Calculated properties

| Crystal | Symmetry | Functional | Remark | Mixing enthalpy with respect to P312 RbHgBiBr6 and P312 RbHgBiCl6 [meV/atom] |
|---|---|---|---|---|
| RbHgBiBrCl5 | P1 | LAK | doubtful: it includes the strain energy of another functional's geometry | -3.859 |